Calculated properties

We ran DFT-r2SCAN on an In atom (bonded to 6 O at 2.15 to 2.53 Å) in underdense amorphous InGaZnO4 of density 5.24 g/cm³ (pristine, quenched model 8) (remark: such values missed their lab check, which had only other elements; a learned potential made the glass) and found that its ¹¹⁵In NMR quadrupolar coupling parameter C_Q is 222 MHz and its η_Q is 0.83.